Within ωB97X-D3(BJ), the gas-phase ligand-exchange reaction Ir(CH2CHCH2)(CO)3 + BH3 → IrH(CO)3 + BH2CH2CHCH2 is found to have a change in entropy from reactants to products at 298 K and 1 bar of 46.9 J/(mol K) and a change in zero-point energy on reaction of 3.4 kJ/mol.

Within r2SCAN+rVV10, the reaction Et2S → C4H9S* + H* (by C-H scission, with the H going to the surface's N; Et2S = diethyl sulfide) on clean TiN(100) (A = 1.16 nm² per cell) is found to have a H–N separation at the saddle point for the bond that forms of 1.22 Å, a dTS(C–H) of the bond cleaved in the reaction of 1.57 Å and a minimum possible magnitude of the transition state's imaginary frequency of 1078 cm^-1.

Within B3LYP-D4/C-PCM, the aqueous cleavage of the Ge-O bond of Ge(OH)3-OGe(OH)3 (a cluster model of GeO2) by H2SO4 (3 further explicit waters, etchant at 1 mol/L, its parts already together, associative path) (remark: this method missed its lab check) is found to have a Gibbs free energy increase at 25 °C between the two points that define the ωB97M-V barrier of 20.2 kJ/mol.

Within r2SCAN+rVV10 with HSE06 band edges, W on Zn's site in ZnTe (space group F-43m) (remark: such peaks were too low in GaN) is found to have a PL band maximum ħω_max for radiative capture of a CBM electron in charge state +2 of 1.46 eV.

An O atom (of a hydroxyl; neighbours Ga at 1.86 Å (which has 4 O), In at 2.14 Å (5 O); H at 1.038 Å; 1.04 Å from the defect) at interstitial H (charge +1; as a hydroxyl; nearest metals Ga at 2.4 Å, In at 2.7 Å, Ga at 2.8 Å, In at 2.9 Å and In at 3.1 Å) in In-Ga-O in the amorphous phase (In:Ga at. ratio 1:1) (convolved with a 1 eV broadening function, energies calibrated on the observed peak of ZnO) was studied in LAK with a full core hole on r2SCAN geometries (remark: not checked against measurements; a learned potential made the glass; includes a lasting rearrangement of the glass), where its O K-edge absorption cross section at the 1st of 4 peaks equals 0.64 Mb, its σ_abs at O K-edge peak 2 of 4 equals 0.85 Mb, its O K-edge XANES intensity at the top of peak 3 of 4 (as a cross section) equals 1.46 Mb and its cross section at the 4th of 4 maxima in the O K-edge XANES equals 0.56 Mb.

The vacancy-mediated Al self-diffusion jump in Al3Zr (space group I4/mmm, No. 139) (2.93 Å hop from the 4d to the 4e Al sublattice, along (-0.5, 0, 0.12) in crystal coordinates, Al3Zr-type (D0_23) structure) was studied in LAK + a wind-force scattering model (remark: the same calculation in r2SCAN missed its lab check; the scattering model may not suit this case; its sign is often wrong in transition metals), where its electron-wind parameter K = ρZ_wind for I ∥ jump vector, counted negative when the wind drives the atom along the electron flow equals -85 μΩ-cm.

A pair made of scandium on the silicon site and the carbon self-interstitial in 4H-SiC (4H polytype, charge -1, Cs symmetry, local vibrational mode: the highest of 3, mainly a stretch of C-C) was studied in RPBE at r2SCAN's lattice, where its mode frequency (harmonic) equals 1471 cm^-1.

C migration by the interstitial mechanism in AuAl2 (space group Fm-3m) was studied in PBEsol on rescaled r2SCAN geometries (remark: not checked against measurements), where its Em (3D diffusion, without ZPE) equals 0.72 eV and its Em for 3D diffusion (incl. r2SCAN ZPE) equals 0.67 eV.

H3PO4-promoted Si–N hydrolysis of the silicon nitride model cluster Si(NHSiH3)(OH)2-NHSiH3 in water (explicit solvation by 3 further H2O, 1 mol dm⁻³ etchant, by an associative mechanism) was studied in r2SCAN-D4/SMD//B3LYP-D4 (remark: this method missed its lab check), where its relative Gibbs energy of the pre-reactive complex (25 °C, separated reactants as zero) equals 14.8 kJ/mol, its activation free energy from the separated reactants to the first transition state (Si–O bond formation) at 25 °C equals 46.5 kJ/mol, its free energy of intermediate 1 (adduct) at 25 °C with respect to the separated reactants equals 29.0 kJ/mol, its Gibbs free energy change from the separated reactants to the second intermediate, an adduct, at 25 °C equals 20.0 kJ/mol, its relative Gibbs energy of the third transition state (hydrogen transfer, 25 °C, separated reactants = 0) equals 26.6 kJ/mol and its ΔG(separated reactants → adduct IM3) at 25 °C equals -1.7 kJ/mol.

Within DFT-PBEsol, wurtzite GaN with Zn on 25% of the cation sites and Hf on 25% of the cation sites (stress-free, one quasi-random Ga24Zn12Hf12N48 cell, uniform polarization reversal through the layered hexagonal structure) (remark: not checked against measurements) is found to have a ferroelectric switching barrier of 178.4 meV per formula unit, a total energy change on polarization reversal with the dopant configuration frozen of -4.2 meV per formula unit and a ½ΔP on switching, c-axis component of 115.8 μC/cm2.

Within TASK, Rh2Si (space group Pnma, No. 62) (remark: not checked against measurements) is found to have a G/A (ballistic) across (111) of 0.518 ×10¹⁵ S/m² and a ⟨G/A⟩ in the ballistic limit, averaged over all plane normals of 0.544 ×10¹⁵ S/m².

Within rev-vdW-DF2//r2SCAN+rVV10, C2H4 on a free-standing MoS2 monolayer (molecularly adsorbed at 0.72 per nm²) (remark: not checked against measurements) is found to have a binding energy to the surface (negative if bound) of -0.19 eV.

HF-induced Si–Si bond scission in the silicon model cluster SiH2(OH)–SiH(SiH3)2 in the aqueous phase (explicit solvation by 3 further H2O, 1 mol dm⁻³ etchant, by an associative mechanism) was studied in PBE0-D3(BJ)/SMD//B3LYP-D4 (remark: this method missed its lab check), where its relative Gibbs energy of the post-reaction complex (25 °C, separated reactants as zero) equals -67.1 kJ/mol.

a single Mo adatom on fcc Co(111) was studied in transition-state theory on r2SCAN+rVV10 with RPBE's prefactor (remark: this method missed its lab check on barriers), where its surface-diffusion hop rate per path, lowest-barrier direction, 25 °C equals 1.2e+08 s⁻¹, its surface-diffusion hop rate per path, lowest-barrier direction, 100 °C equals 9.5e+08 s⁻¹, its surface-diffusion hop rate per path, lowest-barrier direction, 250 °C equals 9.8e+09 s⁻¹ and its surface-diffusion hop rate per path, lowest-barrier direction, 400 °C equals 3.6e+10 s⁻¹.

Within HSE06 on r2SCAN geometries, an H atom (of a hydroxyl; nearest O at 1.009 and 1.69 Å; its O has In at 2.20 Å (which has 5 O), In at 2.21 Å (6 O), In at 2.38 Å (6 O)) at interstitial H (charge +1; as a hydroxyl; nearest metals In at 2.6 Å, In at 2.6 Å, In at 2.8 Å, In at 2.9 Å and In at 3.1 Å) in amorphous In-Ga-Zn oxide (In:Ga:Zn = 3:1:1) (remark: such values missed their lab check, which had only other elements; a learned potential made the glass) is found to have a ²H quadrupole coupling C_Q (eQV_zz/h) of 0.178 MHz and an asymmetry ηQ of the quadrupole coupling tensor of 0.03.

O vacancy near the amorphous Al2O3/amorphous InGa3Zn2O8 interface (0.8 Å into the amorphous InGa3Zn2O8 from interface 2, total charge +1, reaction: H in the O vacancy → the vacancy + H on a nearby anion) was studied in r2SCAN + transition-state theory with a kT/h prefactor (remark: one path at one site in one model; not checked against measurements), where its log₁₀ of the forward reaction rate (s⁻¹) including zero-point energy at 125 °C equals -10.2, its log₁₀ of the forward reaction rate (s⁻¹) including zero-point energy at 400 °C equals -0.5, its log10 of the backward rate constant in s⁻¹, including ZPE correction, at 125 °C equals 4.5 and its log10 of the backward rate constant in s⁻¹, including ZPE correction, at 400 °C equals 8.2.

Within r2SCAN+rVV10//rev-vdW-DF2, SiHCl3 surface species on a NiSi2(111) slab with silicon termination (remark: the same calculation in rev-vdW-DF2 missed its lab check on binding energies) is found to have an adsorption free energy in the harmonic approximation at 200 °C and 10 Pa of 0.78 eV, an adsorption free energy in the harmonic approximation at 300 °C and 10 Pa of 1.02 eV and an adsorption free energy in the harmonic approximation at 400 °C and 10 Pa of 1.25 eV.

Within CCSD(T)//ωB97X-D3(BJ), the SiH(NH2) + H⁻ channel of DEA to gaseous SiH2(NH2) (remark: not checked against measurements) is found to have a thermochemical threshold at 0 K of 1.43 eV.

Within rev-vdW-DF2, Si-terminated C54-TiSi2(111) with an adlayer of I atoms (in-plane cell area 1.36 nm²) is found to have an eΦ at an adsorbate coverage of 0.7 per nm² of 4.79 eV, an average QTAIM (Bader) charge per adsorbate at 0.7 nm⁻² of -0.39 e, an eΦ at an adsorbate coverage of 2.2 per nm² of 4.90 eV, an average QTAIM (Bader) charge per adsorbate at 2.2 nm⁻² of -0.39 e, an eΦ at an adsorbate coverage of 3.7 per nm² of 4.79 eV and an average QTAIM (Bader) charge per adsorbate at 3.7 nm⁻² of -0.38 e.

GaN(0001) with every outermost Ga singly capped (OH:H2O = 3:1), following OH → F ligand exchange at 8.6 nm⁻² (surface area of 1.05 nm² per cell) was studied in r2SCAN+rVV10 (remark: the polar slab has an unscreened field; the starting surface has a lower form), where its avg. Bader partial charge prior to modification, surface Ga binding 1 added F equals 1.74 e, its mean QTAIM (Bader) atomic charge of surface Ga in the modified surface, 1 added F attached equals 1.79 e, its average backbond length to N before the modification for surface Ga bound to 1 of the added F (intact backbonds only) equals 1.941 Å and its dbb(Ga–N), mean over intact back bonds, after modification, surface Ga bonded to 1 added F equals 1.942 Å.

Within r2SCAN ΔSCF on r2SCAN+rVV10 geometries, a surface Al atom (bonded to 6 Ni and 4 Al, and to N of the adsorbate; 0.1 Å above the adsorbate-free surface's top heavy atom) beside intact adsorbed NO on clean NiAl(110) (adsorbed at an areal density of 1.08/nm²) (remark: its lab check passed, but had no case like this; its calibration, in a metal, may not carry over) is found to have an Al 2p3/2 core-electron binding energy (CEBE) from EF on a scale anchored to one measured line of 72.94 eV.

Within ωB97M-V/SMD//B3LYP-D4, the fourth transition state in the aqueous cleavage of the Si-O bond of Si(OSiH3)2(NH2)-OSiH3 (a cluster model of silicon oxynitride) by HF with H3O⁺ (3 further explicit waters, etchant at 1 mol/L, its parts already together, associative path; at this point: Si-O breaks) is found to have a Wiberg bond index (WBI) for the Si-O bond to the departing group of 0.03, an IAO net charge q(Si) of the central atom of 1.92 e and an intrinsic atomic orbital (IAO) charge of the departing oxygen of -0.91 e.

an O vacancy in amorphous InGaZnO4 (cooled at 270 K/ps) (168-atom sample no. 1) was studied in HSE06 (relaxed in HSE06) + transition-state theory with r2SCAN prefactors (remark: a learned potential made the glass; not checked against measurements; the highest saddle's energy is only estimated; corrected for the glass's own relaxation), where its log D (base 10, D in cm²/s) for the +2 charge state at 100 °C equals -21.9, its log D (base 10, D in cm²/s) for the +2 charge state at 200 °C equals -17.3, its log D (base 10, D in cm²/s) for the +2 charge state at 300 °C equals -14.3 and its log D (base 10, D in cm²/s) for the +2 charge state at 400 °C equals -12.3.

Within r2SCAN+rVV10 with HSE06 band edges, arsenic in an interstitial position in Ge4Se3S (space group P-1, No. 2) (ordered alloy) (remark: a lower state may be missing) is found to have a (−1/+1) thermodynamic transition level above the valence band edge of 0.23 eV and a (−1/+1) thermodynamic transition level below the conduction band edge of 1.22 eV.

Ca2Pt2Cd (space group Immm, No. 71) (crystal structure from r²SCAN, cell edges a, b, c in order of increasing length) was studied in DFT (r2SCAN), where its G/A (ballistic) across (111) equals 0.557 ×10¹⁵ S/m².

Within PBEsol on r2SCAN geometries, solute Ni atoms in Mo2C (space group Pbcn, No. 60) (chemical-potential range limited by precipitation of the pure elements or by vacancies forming spontaneously, without other compounds as competing phases) (remark: the same calculation in r2SCAN missed its lab check; this route is in doubt) is found to have an equilibrium Ea for Mo-vacancy-assisted diffusion from the ground-state site, Mo-rich of 5.34 eV and an activation energy for Mo-vacancy-mediated diffusion at equilibrium under C-rich conditions, referenced to the most stable site of 5.03 eV.

gaseous AuCl2 (name: gold dichloride) was studied in ωB97X-D3(BJ), where its center–ligand internuclear distance R(Au–Cl) equals 2.197 Å and its bond angle ∠(Cl–Au–Cl) equals 180 degrees.

HfO2 in the tetragonal P42/nmc phase with 6.25% silicon substitution on the cation sublattice (epitaxial constraint: polar phase (001), biaxial strain +3%, orientation of lowest energy for this phase, 1 SQS, Hf30Si2O64) was studied in DFT (LDA) (remark: not checked against measurements; the tetragonal cell is distorted, and is tetragonal only on average), where its average high-frequency dielectric constant ε∞ equals 4.91.

Within rev-vdW-DF2, substitutional Pt at the Al site 2.1 Å below the Al/Co-terminated CoAl(110) surface (remark: this method missed its lab check on pure metals) is found to have a ΔE_sub (Pt from Pt(s), Al to Al(s)) of 1.63 eV.

Within RPBE//rev-vdW-DF2, the dissociation of adsorbed CH3OH into adsorbed CH2OH and H on W(110) is found to have an energy barrier for the surface reaction from the adsorbed initial state of 0.91 eV and a transition-state energy relative to the gas-phase reactant of 0.58 eV.

Within PBE0-D3(BJ)//ωB97X-D3(BJ), the gas-phase dissociative ionization e⁻ + InCl3(py) → InCl3⁺ + pyridine + 2 e⁻ (py: pyridine) (remark: not checked against measurements) is found to have a thermochemical threshold at 0 K of 12.22 eV.

Within r2SCAN on r2SCAN+rVV10 geometries, a surface Si atom (bonded to 3 Co and 3 Si, and to N of the adsorbate; 0.1 Å below the adsorbate-free surface's top heavy atom) beside intact adsorbed N2H4 on clean CoSi2(111) with the surface stacking sequence Si/Co/Si (adsorbed at an areal density of 0.91/nm²) is found to have a Bader effective charge of silicon in the ground state of 0.89 e and a Bader charge on core-ionised Si, counting the hole's positive charge of 0.00 e.